Formula  System  Functional  Remark  Thermochemical reaction threshold ΔE(0 K) [eV]
dissociative electron ionisation of isolated Ir(NH3) (products: Ir⁺, NH3, 2 e⁻)  -  CCSD(T)//ωB97X-D3(BJ)  not checked against measurements; a ground state's spin is unsure  9.72
the gas-phase dissociative ionization e⁻ + SiH2(py) → SiH(py)⁺ + H + 2 e⁻  py: pyridine  PBE0-D3(BJ)//ωB97X-D3(BJ)  not checked against measurements  8.98
gas-phase dissociative ionization e⁻ + TiCpCl3 → TiCpCl2⁺ + Cl + 2 e⁻  -  B2GP-PLYP-D3(BJ)//ωB97X-D3(BJ)  not checked against measurements  11.33
the gas-phase ion-pair formation e⁻ + Ru(OH)2 → Ru(OH)⁺ + OH⁻ + e⁻  -  PBE0-D3(BJ)//ωB97X-D3(BJ)  not checked against measurements  9.99
gas-phase dissociative electron attachment e⁻ + SiH(OMe)2 → SiH(OMe) + OCH3⁻  -  CCSD(T)//ωB97X-D3(BJ)  not checked against measurements  1.79
the gas-phase dissociative ionization e⁻ + Si2H5Cl → Si2H5⁺ + Cl + 2 e⁻  parent molecule: chlorodisilane  ωB97M-V//ωB97X-D3(BJ)  not checked against measurements  12.08
gas-phase dissociative ionization e⁻ + MoCpF → MoF + Cp⁺ + 2 e⁻  -  ωB97M-V//ωB97X-D3(BJ)  not checked against measurements  12.33
the gas-phase ion-pair formation e⁻ + C2H5Br → C2H5⁺ + Br⁻ + e⁻  parent molecule: bromoethane  ωB97M-V//ωB97X-D3(BJ)  not checked against measurements  7.67
gas-phase dissociative electron attachment e⁻ + IrCp(py) → Ir(py)⁻ (as loosely held pieces) + Cp  py: pyridine  r2SCAN-D4//ωB97X-D3(BJ)  not checked against measurements; a ground state's spin is unsure  4.48
gas-phase ion-pair formation e⁻ + SiH3(NMe2) → SiH3⁻ + NMe2⁺ + e⁻  -  B2GP-PLYP-D3(BJ)//ωB97X-D3(BJ)  not checked against measurements; a ground state's spin is unsure; the ion is taken intact, though it has a lower isomer  11.36
electron attachment to an isolated SiCl(OH)2 molecule with dissociation into neutral SiCl(OH) and the OH⁻ anion  -  B2GP-PLYP-D3(BJ)//ωB97X-D3(BJ)  not checked against measurements  1.71
gas-phase ion-pair formation e⁻ + ZnEt(OMe) → ZnEt⁺ + OCH3⁻ + e⁻  -  r2SCAN-D4//ωB97X-D3(BJ)  not checked against measurements  9.15
gas-phase dissociative electron attachment e⁻ + RuCpH → RuCp + H⁻  -  r2SCAN-D4//ωB97X-D3(BJ)  not checked against measurements  2.57
the gas-phase dissociative electron attachment e⁻ + RhCp(CO)(NCMe) → RhCp(NCMe)⁻ + CO  NCMe: acetonitrile  PBE0-D3(BJ)//ωB97X-D3(BJ)  not checked against measurements  1.80
gas-phase dissociative electron attachment e⁻ + In(OMe) → In⁻ + OCH3  -  PBE0-D3(BJ)//ωB97X-D3(BJ)  not checked against measurements; an atom's spin-orbit lowering may be too small  2.86
gas-phase dissociative ionization e⁻ + ZrCl4(py) → ZrCl4⁺ + pyridine + 2 e⁻  py: pyridine  ωB97M-V//ωB97X-D3(BJ)  not checked against measurements  12.28
gas-phase dissociative electron attachment e⁻ + GeEt2Cl2 → GeEtCl2 + C2H5⁻  -  r2SCAN-D4//ωB97X-D3(BJ)  not checked against measurements  3.33
gas-phase EI fragmentation MnF3 + e⁻ → [MnF2]⁺ + F + 2e⁻  -  CCSD(T)//ωB97X-D3(BJ)  not checked against measurements  14.39
neutral loss of AsH3 on electron ionization of gaseous SnCl2(AsH3) (products: SnCl2⁺ + AsH3 + 2 e⁻)  -  PBE0-D3(BJ)//ωB97X-D3(BJ)  not checked against measurements  10.24
gas-phase dissociative ionization e⁻ + ZrF2(NMe2)2 → ZrF2(NMe2)⁺ + NMe2 + 2 e⁻  -  PBE0-D3(BJ)//ωB97X-D3(BJ)  not checked against measurements  10.30
dissociative attachment (e + Ni(OH) → OH⁻ + Ni, gas phase)  -  ωB97M-V//ωB97X-D3(BJ)  not checked against measurements; the double hybrid and the other functionals disagree  1.74
gas-phase EI fragmentation CHFClBr + e⁻ → [CHFCl]⁺ + Br + 2e⁻  -  ωB97M-V//ωB97X-D3(BJ)  -  11.03
electron attachment to an isolated Hf(NH2)3 molecule with dissociation into neutral Hf(NH2)2 and the NH2⁻ anion  -  ωB97M-V//ωB97X-D3(BJ)  not checked against measurements; the spin-orbit correction may lower a closed shell slightly too much  3.58
the gas-phase dissociative ionization e⁻ + BMe2I → BMe2⁺ + I + 2 e⁻  -  r2SCAN-D4//ωB97X-D3(BJ)  not checked against measurements  9.70